Relaxed structures from a DFT study of interstitial H near the interface of Al2O3 on As-terminated GaAs(001)

They can include metastable forms and reference structures, such as a clean host or a free molecule. Learned potentials proposed many of the starting structures, and made any amorphous part.

A periodic cell (Al56As56Ga48H5O78, charge -1), relaxed in r2SCAN:
243
Lattice="11.3358 0 0 0 11.3358 0 -0.0883 -0.3394 31.3893" pbc="T T T"
As 0.837 0.433 0.19
As 3.609 3.483 0.212
As 1.105 6.531 0.239
As 7.592 7.389 0.205
H 0.033 5.49 0.498
As 10.272 10.041 0.47
As 4.774 10.176 0.695
As 6.527 0.575 0.912
Ga 8.583 5.333 1.332
Ga 11.15 2.397 1.466
Ga 2.676 5.247 1.648
Ga 5.358 2.662 1.722
Ga -0.001 8.147 1.731
Ga 5.881 8.235 1.78
Ga 2.663 11.094 1.781
Ga 8.563 10.923 2.034
As 7.051 4.005 2.942
As 4.237 6.748 2.968
As 1.256 3.819 3.068
As 9.85 6.705 3.07
As 4.081 1.167 3.244
As 9.899 1.182 3.237
As 1.424 9.523 3.19
As 7.121 9.538 3.412
Ga 5.632 5.348 4.445
Ga 8.394 2.597 4.518
Ga 11.268 5.298 4.493
Ga 2.861 8.099 4.535
Ga 2.679 2.564 4.623
Ga 5.58 11.049 4.614
Ga 11.316 10.996 4.571
Ga 8.535 8.048 4.668
As 4.205 3.969 5.949
As 1.393 6.701 5.938
As 1.355 1.071 6.038
As 7.033 1.14 5.979
As 9.845 3.943 5.985
As 7.017 6.692 6.01
As 4.201 9.569 5.997
As 9.924 9.565 6.008
Ga 5.608 2.545 7.386
Ga 11.257 2.5 7.408
Ga 2.803 5.345 7.411
Ga 8.449 5.319 7.439
Ga 0.015 8.143 7.387
Ga 5.638 8.172 7.408
Ga 2.794 10.992 7.434
Ga 8.469 11.014 7.381
As 4.228 1.103 8.822
As 9.868 1.08 8.846
As 1.373 3.909 8.821
As 4.216 6.77 8.842
As 9.899 6.757 8.814
As 1.39 9.555 8.846
As 7.063 9.594 8.821
As 7.031 3.911 8.854
Ga 11.294 5.33 10.242
Ga 8.49 8.172 10.242
Ga 5.666 11.039 10.244
Ga 11.294 10.969 10.247
Ga 2.804 2.505 10.252
Ga 8.454 2.499 10.269
Ga 5.644 5.365 10.258
Ga 2.811 8.171 10.285
As 1.391 1.05 11.641
As 7.086 1.08 11.719
As 4.231 3.954 11.665
As 9.843 3.957 11.678
As 1.385 6.721 11.681
As 7.09 6.757 11.691
As 4.247 9.625 11.657
As 9.871 9.573 11.701
Ga 11.258 2.465 12.987
Ga 5.692 2.582 13.075
Ga 2.811 5.33 13.131
Ga 11.27 8.104 13.086
Ga 5.699 8.239 13.052
Ga 2.842 11.026 13.107
Ga 8.456 5.349 13.208
Ga 8.498 10.995 13.185
As 1.368 3.79 14.41
As 1.396 9.514 14.435
As 9.962 1.102 14.523
As 4.271 1.205 14.462
As 4.307 6.832 14.472
As 9.911 6.749 14.644
As 7.049 9.562 14.606
As 7.045 3.908 14.657
Ga 11.246 5.064 15.886
Ga 2.85 8.202 15.896
Ga 0.136 10.997 15.892
Ga 5.669 11.155 15.901
Ga 2.805 2.511 15.968
Ga 5.505 5.334 16.007
Ga 8.548 2.452 16.062
Ga 8.559 8.251 16.12
As 1.933 6.103 16.994
As 9.632 10.148 17.166
As 3.72 10.219 17.166
As 1.874 0.64 17.387
As 3.71 4.372 17.42
As 7.057 1.049 17.538
As 10.15 3.608 17.479
As 7.076 6.699 17.505
H 5.961 2.137 17.707
H 1.479 6.37 18.408
Al 8.744 5.224 18.596
Al 10.094 9.85 19.448
Al 4.253 10.284 19.531
O 9.793 6.099 19.707
Al 6.414 7.422 19.72
O 10.95 8.33 19.987
O 5.085 8.756 20.046
O 5.334 0.309 20.114
O 8.219 4.341 20.148
O 8.447 10.147 20.113
O 2.593 10.324 20.218
Al 7.299 0.133 20.312
O 2.744 1.99 20.337
O 2.248 7.491 20.293
Al 1.504 0.572 20.538
O 5.49 3.257 20.465
O 5.138 6.294 20.458
Al 1.219 9.08 20.469
O 0.101 10.659 20.465
O 8.287 1.604 20.589
Al 4.457 1.787 20.631
O 0.28 1.968 20.676
O 0.384 4.646 20.716
O 7.804 7.746 20.748
Al 7.286 3.074 20.816
Al 3.952 7.591 20.762
O 2.848 4.694 20.861
Al 1.565 5.937 20.919
Al 9.643 7.411 20.932
Al 1.548 3.271 21.032
Al 9.912 4.747 20.956
Al 4.595 4.737 21.09
Al 10.008 1.649 21.353
Al 7.924 9.244 21.819
O 9.693 3.26 22.112
O 9.65 8.909 22.146
O 7.243 10.914 22.108
O 9.775 6.044 22.191
O 1.101 9.062 22.254
O 1.807 0.654 22.386
O 4.444 1.732 22.415
O 3.781 7.749 22.498
Al 10.969 10.11 22.502
O 10.199 0.397 22.563
O 7.027 2.973 22.59
O 1.378 6.409 22.64
O 4.835 4.607 22.834
O 4.143 10.28 22.862
O 1.491 3.443 22.977
O 6.71 8.513 23.053
Al 3.454 0.434 23.152
Al 2.12 7.981 23.183
Al 4.99 8.885 23.229
Al 5.397 2.918 23.276
Al 8.566 3.037 23.475
Al 1.308 1.802 23.699
Al 7.503 0.103 23.798
Al 1.34 5.061 23.81
Al 9.591 5.899 23.925
O 8.571 1.493 24.232
O -0.052 10.349 24.301
O 8.544 4.488 24.424
O 8.801 7.386 24.362
O 5.999 0.486 24.517
O 8.73 10.347 24.542
Al 10.029 0.393 24.602
O 2.723 1.148 24.605
O 11.242 1.809 24.729
Al 4.66 5.088 24.657
O 11.119 5.349 24.715
O 2.817 5.586 24.665
Al 6.861 7.626 24.67
O 2.163 8.653 24.842
O 5.087 3.309 24.91
O 5.051 8.239 24.867
O 6.338 5.922 24.962
Al 9.159 8.824 25.365
Al 0.82 9.61 25.606
Al 7.565 4.96 25.889
Al 3.763 8.787 25.934
Al 5.515 0.07 26.104
O 7.568 8.492 26.096
O 3.979 10.53 26.058
Al 2.798 0.703 26.333
O 10.745 8.679 26.356
O 10.134 0.451 26.503
O 4.272 4.966 26.488
Al 2.776 5.84 26.501
Al 11.181 1.955 26.57
Al 10.765 5.12 26.583
O 9 5.806 26.585
Al 4.906 3.32 26.711
O 4.553 1.451 26.827
O 1.652 2.114 26.804
O 1.609 10.678 26.794
O 6.677 3.832 26.961
O 1.161 5.423 26.971
O 3.186 7.503 26.982
O 10.393 3.462 27.09
O 6.753 10.775 27.153
H 5.14 8.805 27.428
Al 6.744 8.799 27.613
O 7.089 7.002 28.234
Al 11.033 8.409 28.203
Al 10.22 0.074 28.26
O 4.037 3.162 28.398
Al 8.782 6.28 28.351
O 11.21 1.489 28.539
O 10.564 5.655 28.528
Al 1.487 2.281 28.609
Al 4.488 1.444 28.743
O 1.115 7.513 28.686
O 0.027 10.082 28.688
Al 1.768 10.629 28.692
Al 6.921 0.065 28.824
O 2.653 0.889 28.806
Al 6.918 3.669 28.755
Al 2.978 7.605 28.784
O 9.399 8.052 28.782
O 6.454 1.922 28.893
O 8.438 4.527 28.923
Al 1.062 5.64 28.887
O 2.915 5.736 28.978
Al 10.252 3.86 29.05
O 2.986 9.418 29.084
O 8.728 10.989 29.089
O 5.11 -0.133 29.187
O 0.858 3.824 29.192
O 6.856 9.425 29.35
O 5.731 4.883 29.457
Al 4.006 4.451 29.619
O 4.65 7.667 29.576
Al 6.1 6.624 29.666
Al 4.75 9.517 29.686
Al 8.597 9.237 29.95
H 6.886 0.462 30.869
As 9.439 3.126 31.363

A periodic cell (Al56As56Ga48H5O78, charge +1), relaxed in r2SCAN:
243
Lattice="11.3358 0 0 0 11.3358 0 -0.0883 -0.3394 31.3893" pbc="T T T"
As 9.641 3.507 0.041
As 3.655 3.538 0.26
As 1.129 6.569 0.251
As 7.573 7.367 0.312
As 0.883 0.426 0.389
H 0.057 5.51 0.452
As 10.348 10.039 0.567
As 4.872 10.17 0.724
As 6.582 0.603 0.933
Ga 8.597 5.314 1.408
Ga 11.164 2.55 1.634
Ga 2.707 5.289 1.683
Ga 5.394 2.694 1.769
Ga 0.05 8.087 1.826
Ga 5.905 8.204 1.884
Ga 2.773 11.033 1.892
Ga 8.591 10.952 2.098
As 7.086 3.995 3.005
As 4.245 6.752 3.042
As 9.854 6.696 3.132
As 1.325 3.87 3.153
As 4.137 1.178 3.29
As 9.948 1.181 3.301
As 1.457 9.5 3.256
As 7.152 9.551 3.463
Ga 5.654 5.341 4.504
Ga 8.417 2.587 4.588
Ga 11.28 5.305 4.575
Ga 2.878 8.08 4.625
Ga 0.012 10.984 4.644
Ga 2.718 2.556 4.69
Ga 8.553 8.054 4.732
Ga 5.613 11.048 4.679
As 7.058 1.13 6.037
As 9.861 3.935 6.041
As 4.232 3.96 6.003
As 1.403 6.692 6.01
As 4.22 9.567 6.047
As 1.38 1.066 6.087
As 7.031 6.689 6.054
As 9.945 9.557 6.063
Ga 5.622 2.529 7.444
Ga 8.482 10.996 7.44
Ga 11.269 2.483 7.462
Ga 2.812 5.321 7.469
Ga 8.453 5.308 7.49
Ga 0.019 8.129 7.453
Ga 5.645 8.157 7.46
Ga 2.808 10.978 7.489
As 4.236 1.086 8.867
As 9.876 1.063 8.891
As 1.379 3.888 8.868
As 7.037 3.897 8.898
As 9.897 6.741 8.861
As 4.22 6.752 8.884
As 1.397 9.541 8.89
As 7.067 9.575 8.865
Ga 2.8 2.477 10.296
Ga 8.451 2.476 10.31
Ga 5.638 5.34 10.3
Ga 11.287 5.304 10.282
Ga 2.804 8.145 10.325
Ga 8.478 8.145 10.288
Ga 11.291 10.942 10.29
Ga 5.662 11.013 10.286
As 1.383 1.021 11.678
As 4.22 3.927 11.701
As 9.834 3.932 11.712
As 1.373 6.693 11.714
As 7.076 6.726 11.732
As 9.859 9.547 11.733
As 4.234 9.598 11.69
As 7.077 1.056 11.752
Ga 11.241 2.432 13.012
Ga 5.675 2.55 13.104
Ga 11.246 8.067 13.109
Ga 5.669 8.201 13.078
Ga 2.824 10.988 13.14
Ga 2.784 5.29 13.158
Ga 8.439 5.312 13.241
Ga 8.479 10.963 13.21
As 1.345 3.746 14.442
As 9.939 1.074 14.545
As 4.25 1.17 14.49
As 4.271 6.788 14.497
As 1.363 9.476 14.458
As 7.026 9.522 14.617
As 7.023 3.868 14.687
As 9.897 6.706 14.672
Ga 11.21 5.007 15.913
Ga 2.8 8.143 15.911
Ga 0.098 10.958 15.905
Ga 5.646 11.104 15.906
Ga 2.786 2.47 15.995
Ga 5.468 5.286 16.018
Ga 8.525 2.413 16.085
Ga 8.526 8.203 16.118
As 1.904 6.025 17.028
As 9.566 10.124 17.147
As 3.671 10.165 17.136
As 1.838 0.586 17.412
As 3.694 4.314 17.445
As 10.106 3.567 17.518
As 7.028 6.671 17.497
As 7.026 0.993 17.554
H 5.927 2.072 17.748
H 1.403 6.232 18.453
Al 8.672 5.194 18.583
Al 10.047 9.818 19.405
Al 4.233 10.223 19.456
O 9.709 6.103 19.686
Al 6.391 7.364 19.718
O 10.902 8.307 19.975
O 5.064 8.71 20.022
O 5.296 0.231 20.079
O 8.419 10.125 20.129
Al 7.268 0.122 20.212
O 8.15 4.332 20.16
O 2.231 7.488 20.221
O 2.608 10.29 20.243
O 2.725 1.957 20.316
Al 1.484 0.544 20.442
O 5.454 3.182 20.43
Al 1.192 9.055 20.409
O 0.074 10.626 20.426
O 5.115 6.227 20.454
O 8.252 1.588 20.556
Al 4.437 1.72 20.593
O 0.26 1.927 20.626
O 0.326 4.604 20.6
Al 1.517 5.894 20.709
Al 3.933 7.525 20.684
Al 7.228 3.043 20.814
O 2.814 4.664 20.766
O 7.728 7.737 20.797
Al 1.514 3.251 20.92
Al 9.862 4.745 20.912
Al 9.577 7.407 20.916
Al 4.564 4.65 21.084
Al 9.974 1.647 21.285
Al 7.864 9.254 21.825
O 9.683 3.259 22.06
O 7.162 10.921 22.101
O 9.729 6.045 22.168
O 9.586 8.892 22.15
O 1.056 9.041 22.19
O 1.773 0.571 22.341
O 4.448 1.526 22.367
O 1.312 6.342 22.448
O 3.75 7.761 22.419
Al 10.913 10.107 22.381
O 10.131 0.391 22.502
O 6.995 2.877 22.596
O 4.81 4.462 22.807
O 1.46 3.425 22.858
Al 2.037 7.866 23.012
Al 3.371 0.336 23.118
O 6.649 8.555 23.156
Al 4.919 8.771 23.301
Al 8.559 3.06 23.411
Al 5.441 2.55 23.454
Al 1.352 1.806 23.584
Al 1.277 5.038 23.64
O 3.835 10.092 23.589
Al 7.513 0.229 23.729
Al 9.529 5.942 23.89
O 8.635 1.552 24.234
O 11.151 10.281 24.192
O 6.017 0.914 24.395
O 8.492 4.513 24.354
O 8.736 7.41 24.442
Al 10.039 0.409 24.543
O 2.786 1.236 24.529
Al 4.626 5.042 24.52
O 2.758 5.555 24.503
O -0.025 1.783 24.623
O 11.102 5.386 24.633
O 8.634 10.426 24.562
O 1.983 8.306 24.72
Al 6.778 7.676 24.803
O 5.01 3.341 24.951
O 6.297 5.944 24.967
O 4.935 8.216 24.981
Al 9.124 8.91 25.328
Al 0.751 9.458 25.367
Al 3.475 9.287 25.49
Al 7.506 4.911 25.816
Al 5.686 0.441 26.078
Al 2.916 0.631 26.218
Al 2.699 6.02 26.242
O 1.992 10.365 26.155
O 4.335 10.671 26.155
O 7.577 8.549 26.259
O 10.721 8.746 26.309
Al -0.017 1.995 26.405
O 4.166 5.12 26.431
O 10.308 0.52 26.521
Al 10.827 5.157 26.482
O 8.992 5.656 26.574
Al 4.759 3.462 26.735
O 1.715 1.89 26.838
O 4.51 1.613 26.864
O 1.162 5.661 26.928
H 4.296 7.515 26.91
O 3.339 7.695 26.938
O 7.079 0.164 26.992
O 10.632 3.498 26.951
O 6.568 3.905 26.98
Al 7.727 8.466 27.988
Al 11.125 8.722 28.121
Al 10.343 0.332 28.298
O 3.777 3.239 28.421
Al 8.855 5.724 28.355
O 7.438 6.793 28.473
Al 1.725 2.4 28.58
O 10.581 5.605 28.587
O 1.115 7.677 28.604
O 9.417 8.656 28.637
O 0.26 10.377 28.628
Al 6.983 0.23 28.708
O 11.209 1.807 28.723
Al 4.474 1.485 28.783
Al 6.848 3.644 28.755
Al 2.977 7.755 28.841
O 8.526 4.089 28.864
Al 1.077 5.779 28.886
O 5.181 -0.147 29.029
O 6.271 2.015 29.03
O 2.687 0.939 29.062
Al 10.537 3.571 29.064
O 1.06 3.947 29.123
O 2.939 5.951 29.096
O 8.832 0.034 29.172
O 4.872 7.835 29.232
O 7.093 9.568 29.238
O 5.691 4.926 29.405
O 2.99 9.482 29.372
Al 1.788 10.793 29.586
Al 3.937 4.541 29.663
Al 6.147 6.628 29.749
Al 4.837 9.607 29.716
Al 8.785 9.74 30.013
H 6.892 0.437 30.868

A periodic cell (Al56As56Ga48H5O78, charge +1), relaxed in r2SCAN:
243
Lattice="11.3358 0 0 0 11.3358 0 -0.0883 -0.3394 31.3893" pbc="T T T"
As 9.561 3.422 0.231
As 3.651 3.561 0.257
As 1.136 6.553 0.302
As 0.864 0.404 0.397
As 7.601 7.334 0.422
H 0.06 5.503 0.52
As 10.315 10.027 0.556
As 4.855 10.116 0.706
As 6.561 0.575 0.912
Ga 8.576 5.281 1.542
Ga 11.172 2.508 1.745
Ga 2.71 5.272 1.717
Ga 5.377 2.684 1.758
Ga 0.032 8.073 1.847
Ga 5.874 8.169 1.927
Ga 2.746 11.008 1.896
Ga 8.572 10.934 2.098
As 7.051 3.954 3.061
As 4.228 6.728 3.086
As 1.336 3.857 3.196
As 9.857 6.69 3.186
As 4.128 1.155 3.279
As 1.438 9.484 3.275
As 9.926 1.131 3.352
As 7.136 9.54 3.473
Ga 5.635 5.318 4.549
Ga 8.406 2.56 4.629
Ga 11.281 5.289 4.617
Ga 2.72 2.521 4.711
Ga 2.862 8.069 4.652
Ga 0.001 10.952 4.684
Ga 5.599 11.037 4.69
Ga 8.533 8.047 4.761
As 4.218 3.934 6.031
As 1.398 6.681 6.039
As 1.373 1.047 6.107
As 7.041 1.108 6.061
As 9.852 3.918 6.064
As 7.019 6.676 6.077
As 9.93 9.537 6.095
As 4.21 9.559 6.06
Ga 5.616 2.515 7.47
Ga 11.265 2.47 7.482
Ga 2.805 5.305 7.494
Ga 8.447 5.298 7.511
Ga 0.009 8.114 7.481
Ga 5.635 8.149 7.477
Ga 2.802 10.967 7.51
Ga 8.472 10.983 7.465
As 4.228 1.076 8.884
As 9.869 1.054 8.904
As 1.37 3.877 8.885
As 7.031 3.888 8.912
As 4.213 6.744 8.895
As 9.888 6.728 8.88
As 1.389 9.532 8.903
As 7.057 9.564 8.881
Ga 2.797 2.471 10.312
Ga 8.448 2.471 10.323
Ga 5.635 5.337 10.312
Ga 11.282 5.297 10.298
Ga 2.799 8.138 10.338
Ga 8.473 8.138 10.304
Ga 11.286 10.937 10.303
Ga 5.657 11.007 10.301
As 1.379 1.017 11.685
As 4.217 3.928 11.705
As 9.828 3.929 11.719
As 1.37 6.689 11.72
As 7.072 6.723 11.739
As 9.857 9.543 11.74
As 4.227 9.594 11.696
As 7.073 1.053 11.757
Ga 11.239 2.433 13.014
Ga 5.674 2.553 13.105
Ga 11.248 8.067 13.117
Ga 5.666 8.202 13.084
Ga 2.821 10.988 13.147
Ga 2.786 5.295 13.165
Ga 8.436 5.313 13.248
Ga 8.478 10.963 13.215
As 1.345 3.751 14.435
As 9.938 1.077 14.539
As 4.248 1.175 14.482
As 4.269 6.796 14.5
As 1.366 9.475 14.462
As 7.022 9.526 14.612
As 7.022 3.872 14.685
As 9.897 6.709 14.67
Ga 11.216 5.013 15.908
Ga 2.811 8.159 15.925
Ga 0.096 10.961 15.896
Ga 5.648 11.117 15.899
Ga 2.786 2.479 15.986
Ga 5.47 5.293 16.015
Ga 8.523 2.414 16.08
Ga 8.524 8.208 16.111
As 1.908 6.035 17.02
As 9.553 10.139 17.125
As 3.687 10.186 17.14
As 1.836 0.598 17.39
As 3.694 4.319 17.436
As 7.028 1.005 17.543
As 10.112 3.569 17.504
As 7.03 6.681 17.481
H 5.93 2.09 17.726
H 1.407 6.237 18.444
Al 8.684 5.209 18.556
Al 10.043 9.85 19.383
Al 4.248 10.27 19.474
O 9.734 6.122 19.641
Al 6.397 7.401 19.694
O 10.909 8.337 19.933
O 5.082 8.749 20.004
O 5.3 0.298 20.08
O 8.18 4.354 20.134
O 8.422 10.151 20.114
Al 7.266 0.139 20.244
O 2.729 2 20.236
O 2.255 7.517 20.195
O 2.589 10.317 20.164
Al 1.49 0.574 20.372
O 5.477 3.263 20.412
O 5.132 6.27 20.435
Al 1.205 9.082 20.36
O 0.07 10.656 20.388
O 8.244 1.616 20.558
Al 4.442 1.808 20.552
O 0.263 1.962 20.599
O 0.357 4.641 20.582
Al 1.555 5.926 20.704
Al 3.954 7.57 20.684
Al 7.241 3.088 20.803
O 2.846 4.693 20.765
O 7.742 7.758 20.766
Al 1.537 3.279 20.889
Al 9.889 4.766 20.875
Al 9.589 7.43 20.866
Al 4.591 4.713 21.11
Al 9.979 1.668 21.261
Al 7.873 9.251 21.83
O 9.701 3.283 22.042
O 9.736 6.072 22.118
O 9.602 8.894 22.125
O 1.074 9.062 22.141
O 7.179 10.923 22.093
O 1.806 0.61 22.248
O 4.409 1.715 22.331
Al 10.931 10.11 22.333
O 1.361 6.378 22.438
O 3.777 7.728 22.424
O 10.123 0.384 22.454
O 7.007 2.958 22.588
O 1.501 3.451 22.842
O 4.834 4.558 22.84
Al 3.427 0.401 23.009
Al 2.077 7.919 22.982
O 4.125 10.235 23.042
O 6.685 8.526 23.167
Al 4.945 8.799 23.27
Al 5.44 2.651 23.431
Al 8.578 3.09 23.396
Al 1.374 1.802 23.5
Al 1.342 5.073 23.619
Al 7.485 0.247 23.715
Al 9.547 5.98 23.832
O 11.171 10.295 24.149
O 8.633 1.56 24.185
Al 10.03 0.395 24.438
O 5.999 0.974 24.351
O 8.539 4.543 24.357
O 2.749 1.156 24.482
O -0.021 1.733 24.498
O 11.139 5.446 24.547
O 8.753 7.406 24.459
O 8.622 10.43 24.537
Al 4.617 5.097 24.575
O 2.75 5.601 24.583
O 2.039 8.437 24.665
Al 6.753 7.674 24.811
O 4.963 3.367 24.949
O 4.913 8.222 24.949
O 6.321 5.944 25.025
Al 9.102 8.919 25.323
Al 0.762 9.508 25.356
Al 7.561 4.918 25.831
Al 3.461 9.039 25.774
Al 5.606 0.404 25.985
O 4.26 10.61 25.973
Al 2.856 0.556 26.166
Al -0.014 1.977 26.243
Al 10.87 5.095 26.311
O 7.568 8.516 26.282
O 10.703 8.789 26.282
O 1.925 10.321 26.341
Al 2.711 6.048 26.358
O 10.307 0.537 26.487
O 4.168 5.114 26.489
O 9.084 5.627 26.63
Al 4.751 3.442 26.723
O 10.677 3.469 26.7
O 4.445 1.554 26.819
O 1.66 1.819 26.835
O 6.987 0.092 26.912
O 6.593 3.88 26.962
O 1.104 5.653 26.989
O 3.17 7.718 27
Al 7.734 8.41 28.011
Al 11.051 8.795 28.08
H 4.927 7.548 28.172
Al 10.298 0.403 28.259
O 3.845 3.232 28.399
Al 8.913 5.588 28.397
O 7.535 6.722 28.534
Al 6.929 0.201 28.622
Al 1.581 2.325 28.57
O 9.384 8.708 28.635
O 0.205 10.426 28.647
Al 4.423 1.464 28.726
Al 6.832 3.572 28.728
O 0.891 7.652 28.674
Al 2.66 7.774 28.722
O 11.107 1.865 28.815
O 8.505 3.977 28.927
O 10.547 5.431 28.93
Al 1.003 5.703 28.935
O 5.114 -0.188 28.959
O 6.239 1.948 28.982
O 8.772 0.072 29.105
O 2.638 0.934 29.077
O 2.886 5.999 29.087
O 5.067 7.768 29.115
O 1.103 3.887 29.229
O 7.066 9.558 29.23
Al 10.535 3.567 29.443
O 5.703 4.88 29.413
O 2.973 9.409 29.365
Al 3.912 4.547 29.626
Al 1.758 10.775 29.584
Al 4.829 9.598 29.698
Al 6.32 6.479 29.849
Al 8.766 9.812 29.978
H 6.863 0.397 30.845

A periodic cell (Al56As56Ga48H5O78, net moment 1 μB), relaxed in r2SCAN:
243
Lattice="11.3358 0 0 0 11.3358 0 -0.0883 -0.3394 31.3893" pbc="T T T"
As 3.629 3.516 0.223
As 9.991 3.903 0.155
As 0.856 0.35 0.307
As 1.129 6.524 0.255
As 7.599 7.367 0.254
H 0.018 5.388 0.403
As 10.268 9.979 0.494
As 4.83 10.155 0.673
As 6.546 0.572 0.928
Ga 8.529 5.427 1.529
Ga 11.267 2.431 1.639
Ga 5.355 2.658 1.724
Ga 2.717 5.261 1.664
Ga 0.017 8.095 1.768
Ga 5.899 8.23 1.812
Ga 2.762 11.01 1.84
Ga 8.571 10.904 2.048
As 7.055 3.97 2.981
As 4.257 6.751 2.999
As 1.349 3.845 3.155
As 9.881 6.723 3.171
As 1.449 9.483 3.217
As 4.117 1.157 3.271
As 9.92 1.155 3.255
As 7.142 9.53 3.441
Ga 5.648 5.35 4.479
Ga 8.427 2.589 4.558
Ga 11.296 5.287 4.567
Ga 2.887 8.081 4.582
Ga 0.02 10.976 4.599
Ga 5.612 11.041 4.646
Ga 2.738 2.541 4.688
Ga 8.55 8.072 4.737
As 7.063 1.131 6.003
As 9.866 3.928 6.023
As 4.245 3.964 5.987
As 1.422 6.694 5.982
As 7.034 6.686 6.037
As 4.223 9.564 6.02
As 9.954 9.576 6.047
As 1.378 1.058 6.064
Ga 5.641 2.537 7.421
Ga 11.28 2.483 7.443
Ga 0.036 8.138 7.424
Ga 5.652 8.164 7.438
Ga 8.493 11.013 7.42
Ga 2.828 5.332 7.45
Ga 8.463 5.312 7.471
Ga 2.815 10.98 7.464
As 4.248 1.096 8.836
As 1.392 3.898 8.841
As 9.913 6.751 8.831
As 7.079 9.587 8.837
As 9.887 1.075 8.875
As 7.052 3.905 8.879
As 4.233 6.764 8.865
As 1.409 9.549 8.868
Ga 2.82 2.494 10.271
Ga 8.47 2.494 10.296
Ga -0.029 5.321 10.259
Ga 5.658 5.358 10.28
Ga 2.823 8.162 10.309
Ga 8.501 8.164 10.261
Ga -0.028 10.957 10.27
Ga 5.678 11.03 10.261
As 1.403 1.041 11.65
As 7.095 1.073 11.728
As 4.24 3.948 11.674
As 9.854 3.955 11.69
As 1.393 6.713 11.69
As 7.099 6.751 11.702
As 4.255 9.62 11.666
As 9.879 9.565 11.71
Ga 11.266 2.457 12.991
Ga 5.699 2.574 13.08
Ga 2.815 5.321 13.139
Ga 11.274 8.093 13.094
Ga 5.702 8.231 13.058
Ga 2.847 11.016 13.118
Ga 8.462 5.344 13.219
Ga 8.502 10.985 13.192
As 1.371 3.781 14.41
As 1.394 9.505 14.436
As 9.964 1.097 14.517
As 4.273 1.2 14.459
As 4.305 6.825 14.47
As 9.916 6.741 14.649
As 7.049 9.555 14.601
As 7.048 3.901 14.654
Ga 11.245 5.05 15.885
Ga 2.847 8.192 15.896
Ga 0.131 10.99 15.886
Ga 5.671 11.15 15.891
Ga 2.807 2.504 15.965
Ga 5.503 5.325 15.998
Ga 8.546 2.442 16.057
Ga 8.554 8.244 16.113
As 1.933 6.087 16.985
As 3.714 10.215 17.142
As 9.604 10.16 17.141
As 1.868 0.633 17.375
As 3.713 4.361 17.412
As 7.048 1.048 17.526
As 10.146 3.595 17.473
As 7.066 6.693 17.479
H 5.952 2.137 17.685
H 1.467 6.344 18.399
Al 8.725 5.215 18.567
Al 10.059 9.854 19.418
Al 4.238 10.278 19.5
O 9.771 6.1 19.672
Al 6.393 7.413 19.688
O 10.918 8.334 19.944
O 5.068 8.749 20.012
O 5.316 0.3 20.093
O 8.2 4.339 20.122
O 8.413 10.145 20.095
O 2.23 7.491 20.244
O 2.576 10.318 20.183
Al 7.271 0.131 20.304
O 2.731 1.989 20.304
O 5.474 3.255 20.439
O 5.12 6.284 20.425
Al 1.196 9.076 20.414
O 0.076 10.657 20.434
Al 1.493 0.566 20.5
O 8.259 1.603 20.571
Al 4.444 1.785 20.599
O 0.268 1.961 20.658
O 0.363 4.638 20.662
Al 3.935 7.581 20.715
O 7.77 7.74 20.727
Al 7.265 3.077 20.796
O 2.832 4.691 20.811
Al 1.544 5.929 20.848
Al 9.894 4.748 20.921
Al 9.612 7.412 20.892
Al 1.533 3.272 20.981
Al 4.577 4.731 21.067
Al 9.985 1.651 21.319
Al 7.886 9.233 21.802
O 9.678 3.263 22.08
O 9.612 8.895 22.11
O 7.21 10.906 22.102
O 9.752 6.049 22.153
O 1.072 9.053 22.194
O 1.814 0.64 22.348
O 4.444 1.718 22.382
Al 10.93 10.098 22.424
O 10.15 0.383 22.514
O 3.764 7.735 22.45
O 7.009 2.98 22.574
O 1.361 6.393 22.571
O 4.811 4.591 22.815
O 1.491 3.458 22.932
O 4.114 10.257 22.896
Al 3.457 0.432 23.132
Al 2.09 7.961 23.096
O 6.681 8.498 23.053
Al 4.96 8.852 23.217
Al 5.381 2.902 23.265
Al 8.555 3.047 23.445
Al 1.33 1.81 23.622
Al 7.469 0.121 23.788
Al 1.337 5.075 23.761
Al 9.571 5.919 23.882
O 8.564 1.502 24.206
O 11.195 10.298 24.217
O 8.542 4.498 24.4
O 8.772 7.39 24.361
Al 10.009 0.377 24.53
O 5.978 0.535 24.522
O 2.731 1.189 24.57
O 11.244 1.796 24.616
Al 4.639 5.077 24.634
O 2.807 5.601 24.634
O 8.677 10.367 24.564
O 11.115 5.394 24.67
Al 6.82 7.62 24.671
O 2.1 8.573 24.765
O 5.054 3.3 24.899
O 6.315 5.911 24.95
O 4.995 8.216 24.868
Al 9.115 8.834 25.361
Al 0.763 9.578 25.499
Al 3.629 8.798 25.835
Al 7.556 4.958 25.86
O 3.989 10.498 26.027
Al 5.496 0.073 26.102
O 7.522 8.48 26.104
Al 2.724 0.589 26.261
O 10.705 8.709 26.347
Al 11.19 2 26.397
O 10.165 0.527 26.497
O 4.238 4.96 26.476
Al 10.771 5.187 26.52
Al 2.779 5.893 26.465
O 8.981 5.804 26.584
O 1.559 10.638 26.562
Al 4.869 3.306 26.696
O 4.489 1.419 26.847
O 1.59 2.005 26.851
O 10.454 3.501 26.944
O 6.656 3.832 26.931
O 1.159 5.495 26.935
O 3.195 7.552 26.994
O 6.746 10.785 27.153
Al 6.756 8.814 27.645
H 5.143 8.894 27.657
Al 11.084 8.537 28.172
Al 10.238 0.191 28.253
O 7.146 7.002 28.298
O 4.039 3.159 28.401
Al 8.831 6.257 28.357
O 10.566 5.616 28.499
Al 1.413 2.267 28.62
Al 4.418 1.427 28.741
O 10.981 1.736 28.712
Al 6.923 3.651 28.707
O 1.1 7.553 28.693
O 0.086 10.223 28.717
Al 6.918 0.095 28.81
Al 1.053 5.672 28.836
Al 2.971 7.632 28.807
O 9.464 8.098 28.774
O 6.485 1.919 28.895
Al 10.326 3.722 28.876
O 8.509 4.378 28.906
O 2.565 0.923 29.002
O 2.904 5.762 28.98
O 8.753 -0.297 29.071
O 0.894 3.858 29.145
O 5.101 -0.121 29.199
O 2.963 9.426 29.255
O 5.754 4.872 29.442
O 6.911 9.454 29.378
Al 1.733 10.688 29.403
Al 4.009 4.471 29.594
O 4.662 7.639 29.61
Al 4.801 9.493 29.63
Al 6.116 6.606 29.694
Al 8.664 9.308 29.892
H 6.908 0.452 30.885
